Calculated properties

r²SCAN predicts that B2 RuSi has an electron-phonon coupling constant λ of 0.158 and a 300 K electron mean free path of 41.92 nm.
GGA-PBEsol predicts that face-centered cubic Pd (P = 8 GPa) has an electron-phonon coupling constant λ of 0.322 and a 300 K electron mean free path of 8.414 nm.
GGA-PBEsol predicts that L12 ZrIr3 (space group Pm-3m) has an electron-phonon coupling constant λ of 0.394 and a 300 K electron mean free path of 10.38 nm.
GGA-PBEsol predicts that TiRu (space group Pm$\bar{3}$m) (at the lattice parameters of ZrRu) has an electron-phonon coupling constant λ of 0.179 and a 300 K electron mean free path of 21.20 nm.
GGA-PBEsol predicts that AlMoC2 (space group P-6m2) (on the lattice of AlNbC2) (remark: doubtful) has an electron-phonon coupling constant λ of 0.837.
GGA-PBEsol predicts that A15 Mo$_3$Ge (space group Pm$\bar{3}$n) has an electron-phonon coupling constant λ of 0.458 and a 300 K electron mean free path of 6.544 nm. Experimentally, it has an electron–phonon coupling constant of 0.46 (A15, by McMillan's formula, disordered sample, residual resistivity about 45 uohm cm, mu*=0.1).
GGA-PBEsol gives face-centered cubic Pt an electron-phonon coupling constant λ of 0.547 and a 300 K electron mean free path of 5.825 nm. As measured, it has an electron–phonon coupling constant of 0.6 (empirical, from tunnelling, Tc and specific heat).
r²SCAN predicts that rock-salt ScSe (space group Fm-3m) (remark: doubtful) has an electron-phonon coupling constant λ of 2.253 and a 300 K electron mean free path of 1.435 nm.